DFT results

With r2SCAN with semicore states, we obtain for an O atom (bonded to 1 In and 2 Zn at 1.85 to 2.08 Å) in non-crystalline InGaZnO4 formed by cooling at 270 kelvin per picosecond (sample 2, generated by quenching, no defect introduced) (remark: such values missed their lab check; a learned potential made the glass) a C_Q (e²qQ/h) of ¹⁷O of 3.13 MHz.